First-principles data

formula	system	functional	remark	result
a-SiO2 with 4.1 OH/nm²	etch step (*O)2SiF2 + HF(g) → (*O)SiF3 + *OH (HF breaking the Si-O back bond, with a neighbouring group of the surface as the proton's relay), bonded neighbors of one Si in the initial state: F (1.58 Å), F (1.58 Å), O (1.59 Å), O (1.61 Å), lateral cell area 1.45 nm²	RPBE//r2SCAN+rVV10	not checked against measurements; one patch of a glass that a learned potential made; one site of one small amorphous model; the surface is metastable, as it has a lower form	adsorption energy before reaction (negative if bound) -0.33 eV
H-terminated Si(100)-(2×1), one H per dimer atom	etch step H2O2(g) → H2O (near the surface, with no covalent bond to it) + O (on the site's own Si and its neighbour Si), with the surface's Si-Si (the named bond) parted (the first reaction of H2O2 near the Si-Si dimer bond of (*Ge)(*Si)(*SiH)SiH; Ge in place of one of the site's Si neighbours), surface unit cell of 1.18 nm²	r2SCAN+rVV10	not checked against measurements	adsorption energy before reaction (negative if bound) -0.24 eV; reaction energy with the separated reactants as the zero of energy -5.42 eV